When non-polar orthorhombic (Pbcn) HfO2 with Ce on 12.5% of the cation sites, with the dopants filling adjacent cation planes in turn, normal to the polar phase's b axis (fully relaxed Hf<sub>28</sub>Ce<sub>4</sub>O<sub>64</sub> supercell) is calculated with PBEsol, the shortest edge of the pseudocubic cell is 4.990 Å, the middle edge of the pseudocubic cell is 5.224 Å and the longest edge of the pseudocubic cell is 5.673 Å. When monoclinic (P21/c) ZrO2 with Er on 6.25% of the cation sites and compensating vacancies on 1.56% of the O sites (clamped to the polar phase's (001) plane at -2% biaxial strain, in its own lowest orientation, one quasi-random Zr30Er2O63 cell) is calculated with r2SCAN+rVV10 (remark: not checked against measurements), the shortest edge of the pseudocubic cell is 4.974 Å, the middle edge of the pseudocubic cell is 5.173 Å and the longest edge of the pseudocubic cell is 5.393 Å.